Crystal	Space group	System	Theory	Remark	Result
BeCd₄Te₅	I4̄, no. 82	-	DFT (PBEsol)	-	me* 0.09 m₀
zinc-blende boron nitride	-	+1.2% uniaxial strain along [111]	CHGNet 0.3.0 (machine-learned potential)	-	energy relative to the unstrained structure 1.439 meV/atom; uniaxial stress (+ tensile, − compressive) 6.758 GPa
Bi₃GaZr₂	P4̄m2, no. 115	-	DFT (PBEsol)	-	bulk modulus B0 87 GPa
Na₂OPbTe	P4/mmm, no. 123	-	HSE06 hybrid DFT	-	optical absorption threshold at 10 per micron 1.050 eV; 589 nm reflectivity 19.15 %; refractive index at a wavelength of 589 nm 2.493; absorption index k at 589 nm 0.364; refractive index at a wavelength of 193 nm 1.352; absorption index k at 193 nm 1.316
Ru₃Zn	P6̄m2, no. 187	-	r2SCAN meta-GGA	-	atomic volume 14 Å^3/atom
CsK4CuO2S	P4/mmm	on the lattice of RbK4CuO2S	DFT (PBEsol)	without LO-TO splitting	highest phonon wavenumber at q = 0 (without LO–TO splitting) 667 1/cm
CGe₃Pb₄	P4̄m2, no. 115	-	HSEsol+SOC	-	density of states within about 0.2 eV of the Fermi energy 0.164 states/eV per atom
tetragonal zirconia	-	+2% biaxial strain in the (100) plane, other dimensions held	PET-MAD-S 1.6 (machine-learned potential)	-	energy relative to the unstrained structure 10.46 meV/atom; average of the two in-plane principal stresses (tension taken as positive) 6.938 GPa
CaTiGa	P4/nmm	on the lattice of CaScGa	HSE06 hybrid DFT	-	calculated bandgap energy 0.0 eV
NiPdSi₂	Pmm2, no. 25	-	r²SCAN+rVV10+SOC	-	atomic volume 13 Å^3/atom
Ca₂IrZn₆	P3̄m1, no. 164	-	SevenNet-l3i5 (machine-learned potential)	-	Hill-averaged shear modulus GH 15.91 GPa; Young's modulus E in the Hill approximation 43.66 GPa; C11 79.23 GPa; C12 38.83 GPa; C13 47.69 GPa; C33 88.32 GPa
TaV₂	P3̄m1, no. 164	on the lattice of V2W	DFT (PBEsol)	-	electrical resistivity at 300 K 27 μΩ-cm